First-principles data

gas-phase electron-impact dissociative ionization HfF$_{2}$(OH) + e⁻ → F⁺ + HfF(OH) + 2e⁻ by PBE0-D3(BJ)//ωB97X-D3(BJ) (remark: not checked against measurements) → thermodynamic threshold (T = 0 K) 24.10 eV